First-principles data

HSE predicts that molecular O2 trapped interstitially in an amorphous In/Ga/Zn oxide, In:Ga:Zn = 1:4:1 (Fermi level at the conduction band minimum, against O2 gas) (remark: a learned potential made the glass; not checked against measurements, and a related check on crystals missed; without dispersion) has a standard deviation σ of ΔEf(q = 0) over sites adjoining voids of 0.40 eV, a standard deviation σ of ΔEf(q = -1) over sites adjoining voids of 0.35 eV and a standard deviation σ of ΔEf(q = -2) over sites adjoining voids of 0.21 eV.